First-principles data

We ran r²SCAN+D4 on CdI2-type zirconium(IV) telluride and found that its shear modulus is 18 GPa and its Young's modulus is 44 GPa.
When Ta6W5Ru (Immm, #71) is calculated with DFT-r2SCAN, the shear modulus is 102 GPa and the Young's modulus is 271 GPa.
We ran DFT-r2SCAN on HfPt3 (Pmmn) and found that its shear modulus is 91 GPa and its Young's modulus is 243 GPa.
When Na2ZnPtO4 (P2/m) is calculated with DFT-r2SCAN, the shear modulus is 62 GPa and the Young's modulus is 158 GPa.
We ran r²SCAN+rVV10 on ErBiCl6 (Amm2) and found that its shear modulus is 17 GPa and its Young's modulus is 43 GPa.
We ran DFT-r2SCAN on Mg3MnNi2 (Fd-3m) and found that its shear modulus is 50 GPa and its Young's modulus is 122 GPa.
When Cr4O(PO4)2 (P21/c) is calculated with r²SCAN+U, the shear modulus is 43 GPa and the Young's modulus is 113 GPa.
We ran DFT-r2SCAN on BaAuO2 (C2/m, #12) and found that its shear modulus is 26 GPa and its Young's modulus is 71 GPa.
We ran DFT-r2SCAN on Fe3Co5 (P4/mmm) and found that its shear modulus is 99 GPa and its Young's modulus is 255 GPa.
When Y3Zr2N4 (C2/m) is calculated with DFT-r2SCAN, the shear modulus is 111 GPa and the Young's modulus is 270 GPa.
When ordered SnTe0.875Se0.125 (R3m, #160) is calculated with DFT-r2SCAN, the shear modulus is 21 GPa and the Young's modulus is 51 GPa.
When Th3P4-type La3Te4 is calculated with DFT-r2SCAN, the shear modulus is 22 GPa and the Young's modulus is 58 GPa.